LaIr5Si2 [Immm] by r²SCAN -> interband imaginary permittivity ε″ at 0.5 eV 60, interband imaginary permittivity ε″ at 0.75 eV 45, interband imaginary permittivity ε″ at 1 eV 33, interband imaginary permittivity ε″ at 1.25 eV 31, interband imaginary permittivity ε″ at 1.5 eV 31, interband imaginary permittivity ε″ at 2 eV 20
ScCuAu2 [Pmmn] by r²SCAN -> interband imaginary permittivity ε″ at 0.5 eV 82, interband imaginary permittivity ε″ at 0.75 eV 36, interband imaginary permittivity ε″ at 1 eV 23, interband imaginary permittivity ε″ at 1.25 eV 21, interband imaginary permittivity ε″ at 1.5 eV 15, interband imaginary permittivity ε″ at 2 eV 11
CaIn$_4$SnS$_8$ [R3m] by r2SCAN+rVV10 -> interband imaginary permittivity ε″ at 0.5 eV 0.02, interband imaginary permittivity ε″ at 0.75 eV 1.5, interband imaginary permittivity ε″ at 1 eV 0.94, interband imaginary permittivity ε″ at 1.25 eV 0.50, interband imaginary permittivity ε″ at 1.5 eV 0.95, interband imaginary permittivity ε″ at 2 eV 0.73
HfPd$_2$Zn$_3$ [P4mm] by r²SCAN -> interband imaginary permittivity ε″ at 3 eV 9.5, interband imaginary permittivity ε″ at 5 eV 8.7
ScNi$_2$Sb$_2$ [P4/nmm] by r²SCAN -> interband imaginary permittivity ε″ at 0.5 eV 42, interband imaginary permittivity ε″ at 0.75 eV 25, interband imaginary permittivity ε″ at 1 eV 29, interband imaginary permittivity ε″ at 1.25 eV 28, interband imaginary permittivity ε″ at 1.5 eV 28, interband imaginary permittivity ε″ at 2 eV 17
HfZrNiIr [F-43m] by r²SCAN -> interband imaginary permittivity ε″ at 3 eV 15, interband imaginary permittivity ε″ at 5 eV 12
Sr2Cu4GaGe3 [P-4m2] by r²SCAN -> interband imaginary permittivity ε″ at 0.5 eV 49, interband imaginary permittivity ε″ at 0.75 eV 35, interband imaginary permittivity ε″ at 1 eV 21, interband imaginary permittivity ε″ at 1.25 eV 19, interband imaginary permittivity ε″ at 1.5 eV 20, interband imaginary permittivity ε″ at 2 eV 10
La$_2$Zn$_2$Ge$_3$ [Cmcm] by r²SCAN -> interband imaginary permittivity ε″ at 0.5 eV 83, interband imaginary permittivity ε″ at 0.75 eV 55, interband imaginary permittivity ε″ at 1 eV 44, interband imaginary permittivity ε″ at 1.25 eV 28, interband imaginary permittivity ε″ at 1.5 eV 20, interband imaginary permittivity ε″ at 2 eV 19
LuNbB$_4$ [P6/mmm] by r²SCAN -> interband imaginary permittivity ε″ at 0.5 eV 19, interband imaginary permittivity ε″ at 0.75 eV 27, interband imaginary permittivity ε″ at 1 eV 32, interband imaginary permittivity ε″ at 1.25 eV 28, interband imaginary permittivity ε″ at 1.5 eV 25, interband imaginary permittivity ε″ at 2 eV 22
CaMg$_3$ [Fm$\bar{3}$m] by r²SCAN -> interband imaginary permittivity ε″ at 3 eV 5.9, interband imaginary permittivity ε″ at 5 eV 1.5
La$_8$Au$_2$Si [C2/m] by r²SCAN -> interband imaginary permittivity ε″ at 3 eV 10, interband imaginary permittivity ε″ at 5 eV 5.0
Pd$_6$Au$_5$S [Immm] by r²SCAN -> interband imaginary permittivity ε″ at 0.5 eV 69, interband imaginary permittivity ε″ at 0.75 eV 57, interband imaginary permittivity ε″ at 1 eV 42, interband imaginary permittivity ε″ at 1.25 eV 35, interband imaginary permittivity ε″ at 1.5 eV 32, interband imaginary permittivity ε″ at 2 eV 20